derived from AMSET without the carriers' screening of phonons (r2SCAN's bands fitted to HSE06's, with spin-orbit coupling), and from the phonons' Boltzmann equation (r2SCAN) run on tetragonal BeAl2S4 in I-42m finished: peak figure of merit with holes at 600 K for the lattice scaled from 300 K = 0.0411
derived from AMSET without the carriers' screening of phonons (r2SCAN's bands fitted to HSE06's, with spin-orbit coupling), and from the phonons' Boltzmann equation (r2SCAN) run on CuBe2GaTe4 in I-4, temperature: 600, bands: hse06, carriers: holes, doping: 19 finished: peak figure of merit with holes at 600 K for the lattice scaled from 300 K = 0.152
derived from AMSET without the carriers' screening of phonons (r2SCAN's bands fitted to HSE06's, with spin-orbit coupling), and from the phonons' Boltzmann equation (r2SCAN) run on tetragonal ZnIn2GeN4 in I-42m finished: peak figure of merit with holes at 600 K for the lattice scaled from 300 K = 0.060
derived from AMSET without the carriers' screening of phonons (r2SCAN's bands fitted to HSE06's, with spin-orbit coupling), and from the phonons' Boltzmann equation (r2SCAN) run on tetragonal Cu2BeSnTe4 in I-4 finished: peak figure of merit with holes at 600 K for the lattice scaled from 300 K = 0.442
derived from AMSET without the carriers' screening of phonons (r2SCAN's bands fitted to HSE06's, with spin-orbit coupling), and from the phonons' Boltzmann equation (r2SCAN) run on chalcopyrite CuAlSe2 in I-42d finished: peak figure of merit with holes at 600 K for the lattice scaled from 300 K = 0.285
derived from AMSET without the carriers' screening of phonons (r2SCAN's bands fitted to HSE06's, with spin-orbit coupling), and from the phonons' Boltzmann equation (r2SCAN) run on TaNbO4 in C2/m finished: peak figure of merit with holes at 600 K for the lattice scaled from 300 K = 0.0357
derived from AMSET without the carriers' screening of phonons (r2SCAN's bands fitted to HSE06's, with spin-orbit coupling), and from the phonons' Boltzmann equation (r2SCAN+rVV10) run on tetragonal Cu2GaAlS4 in I-4 finished: peak figure of merit with holes at 600 K for the lattice scaled from 300 K = 0.227
derived from AMSET without the carriers' screening of phonons (r2SCAN's bands fitted to HSE06's, with spin-orbit coupling), and from the phonons' Boltzmann equation (r2SCAN+rVV10) run on orthorhombic Mg4Te3Se in Pmm2, temperature: 300 finished: peak figure of merit with holes at 600 K for the lattice scaled from 300 K = 0.056
derived from AMSET without the carriers' screening of phonons (r2SCAN's bands fitted to HSE06's, with spin-orbit coupling), and from the phonons' Boltzmann equation (r2SCAN+rVV10) run on Ba3In2P4 in C2/c finished: peak figure of merit with holes at 600 K for the lattice scaled from 300 K = 0.225
derived from AMSET without the carriers' screening of phonons (r2SCAN's bands fitted to HSE06's, with spin-orbit coupling), and from the phonons' Boltzmann equation (r2SCAN+rVV10) run on triclinic Nb2SiTe4 in P-1 finished: peak figure of merit with holes at 600 K for the lattice scaled from 300 K = 0.286
derived from AMSET without the carriers' screening of phonons (r2SCAN's bands fitted to HSE06's, with spin-orbit coupling), and from the phonons' Boltzmann equation (r2SCAN+rVV10) run on tetragonal Hg3BeTe4 in I-42m, temperature: 600, bands: hse06, carriers: holes, doping: 19 finished: peak figure of merit with holes at 600 K for the lattice scaled from 300 K = 1.07
derived from AMSET without the carriers' screening of phonons (r2SCAN's bands fitted to HSE06's, with spin-orbit coupling), and from the phonons' Boltzmann equation (r2SCAN+rVV10) run on tetragonal LiCuIn2Te4 in I-4 finished: peak figure of merit with holes at 600 K for the lattice scaled from 300 K = 0.335
derived from AMSET without the carriers' screening of phonons (r2SCAN's bands fitted to HSE06's, with spin-orbit coupling), and from the phonons' Boltzmann equation (r2SCAN+rVV10) run on stannite-type Cu2CdSiTe4 finished: peak figure of merit with holes at 600 K for the lattice scaled from 300 K = 0.492
derived from AMSET without the carriers' screening of phonons (r2SCAN's bands fitted to HSE06's, with spin-orbit coupling), and from the phonons' Boltzmann equation (r2SCAN+U) run on monoclinic Sr3Ga2P4 in C2/c finished: peak figure of merit with holes at 600 K for the lattice scaled from 300 K = 0.1705
derived from AMSET without the carriers' screening of phonons (r2SCAN's bands fitted to HSE06's, with spin-orbit coupling), and from the phonons' Boltzmann equation (r2SCAN+rVV10) run on BaIn2Sb4 in Pnma finished: peak figure of merit with holes at 600 K for the lattice scaled from 300 K = 0.423
derived from AMSET without the carriers' screening of phonons (r2SCAN's bands fitted to HSE06's, with spin-orbit coupling), and from the phonons' Boltzmann equation (r2SCAN) run on monoclinic Zn3Te2Se in Cc finished: peak figure of merit with holes at 600 K for the lattice scaled from 300 K = 0.143